Relaxed structures from a DFT study of SiH3SiHSiH3 adsorbed on Si-terminated TiSi(210) (axes b < c < a)

They can include metastable forms and reference structures, such as a clean host or a free molecule. Learned potentials proposed many of the starting structures, and made any amorphous part.

A slab (H7Si35Ti32), relaxed in rev-vdW-DF2 with the first 36 atoms held:
74
Lattice="10.9641 0 0 -4.5495 8.8918 0 0 0 25" pbc="T T F"
Si -0.157 1.901 6
Si 4.657 3.206 6
Si -2.432 6.347 6
Si 2.382 7.652 6
Ti 2.087 3.151 6.142
Ti 6.984 4.295 6.142
Ti -0.188 7.597 6.142
Ti 4.709 8.741 6.142
Ti 1.447 0.019 6.636
Ti 6.344 1.162 6.636
Ti -0.828 4.465 6.636
Ti 4.069 5.608 6.636
Si 3.774 1.107 6.778
Si 8.588 2.413 6.778
Si 1.499 5.553 6.778
Si 6.313 6.859 6.778
Si 8.401 0.67 8.426
Si 2.251 1.975 8.426
Si 6.126 5.116 8.426
Si -0.024 6.421 8.426
Ti -0.319 1.92 8.568
Ti 4.578 3.064 8.568
Ti -2.594 6.366 8.568
Ti 2.303 7.51 8.568
Ti 7.73 3.234 9.062
Ti 1.663 4.377 9.062
Ti 5.455 7.68 9.062
Ti -0.612 8.823 9.062
Si 6.182 1.181 9.204
Si -0.907 4.322 9.204
Si 3.907 5.627 9.204
Si -3.182 8.768 9.204
Si -0.155 0.744 10.852
Si 3.72 3.885 10.852
Si -2.43 5.19 10.852
Si 1.445 8.331 10.852
Ti 8.23 0.692 11.027
Ti 5.956 5.136 11.03
Ti -0.092 6.27 11.034
Ti 2.164 1.822 11.056
Ti 5.323 2 11.521
Ti -0.747 3.15 11.495
Ti 3.049 6.43 11.481
Ti -3.023 7.588 11.489
Si 7.625 3.129 11.623
Si 1.513 4.339 11.64
Si 5.36 7.574 11.609
Si -0.757 8.798 11.623
Ti 3.586 3.916 13.349
Ti -2.508 5.105 13.343
Si -0.993 7.168 13.447
Ti 1.306 8.311 13.439
Si 3.894 8.316 13.391
Ti -0.261 0.631 13.46
Si 6.191 3.947 13.482
Si 1.299 2.739 13.554
Ti 2.911 0.816 13.777
Ti 7.896 1.903 13.803
Ti 0.693 5.329 13.834
Ti 5.612 6.349 13.759
Si -0.945 3.281 14.136
Si 3.059 6.238 14.132
Si 5.168 1.917 14.162
Si -3.19 7.612 14.173
H -0.165 0.541 15.357
Si 6.596 0.663 15.587
H 0.489 5.581 15.69
Si 9.289 0.884 15.792
Si 0.94 7.139 15.824
H 4.403 8.453 16.462
H -0.266 7.608 16.597
H 9.593 1.808 16.936
H 2.011 6.921 16.858
H 6.239 0.85 17.036
